DFT results

| crystal | space group | system | method | remark | result | experimental value |
|---|---|---|---|---|---|---|
| Ca2IrO4 | P-62m | - | r2SCAN+DMFT at 600 K | - | relative change in resistivity for a tenfold reduction in the assumed scattering rate 18 %; paramagnetic-state electron thermal conductivity at 600 K from dynamical mean-field theory 0.4 W/(m·K) | - |
| NaSrB12 | Fm-3m | - | r2SCAN, from the optical spectrum | - | Drude plasma frequency 3.88 eV | - |
| strontium phosphide | I-42d | - | DFT (r2SCAN) | - | mass per unit volume 3.54 g/cm3; E_compound − E_competing phases -30 meV/atom; cohesive energy 3.69 eV per atom | Sr3P2 (phase not stated): density = 2.68 g/cm³ |
| In4GeSb2Te | I-42m | - | DFT (r2SCAN) | - | mass per unit volume 5.51 g/cm3; E_compound − E_competing phases -1 meV/atom; cohesive energy 2.85 eV per atom | - |
| NaAlP2S6 | Fdd2 | - | hybrid DFT (HSE06) | - | calculated band gap E_g 3.69 eV | - |
| magnesium metagermanate (011) | Pbca | - | DFT (r2SCAN) | - | γ_surf 1.24 J m⁻² | - |
| Na2(O2)Br (201) | C2/c | - | r2SCAN+rVV10 | - | γ_surf 0.39 J m⁻² | - |
| HgSnAs2 | I-42d | temperature: 300, grain: 20, mass of: Hg, mass: 112.4 | Boltzmann equation in r2SCAN+rVV10, with Hg's mass set to 112.4 | without scattering by electrons | Tr(κ_ph)/3 at room temperature from the phonon Boltzmann equation at the r2SCAN level, with one atomic species assigned a different mass 1.55 W/(m·K); r2SCAN Boltzmann-transport lattice thermal conductivity κ_l along the best-conducting direction at room temperature after mass substitution on one element 1.59 W/(m·K); minimum over directions of the lattice thermal conductivity κ_l at room temperature from r2SCAN Boltzmann transport with mass substitution on one element 1.48 W/(m·K); ratio of κ_ph along the most conductive direction to that along the least conductive at room temperature with one element assigned a different mass (Boltzmann transport, r²SCAN meta-GGA) 1.07; isotopically pure average lattice thermal conductivity at room temperature (r2SCAN, BTE, one element's mass changed) 1.55 W/(m·K); κ_ph,a (300 K, r2SCAN BTE, modified mass for one atomic species) 1.59 W/(m·K) | - |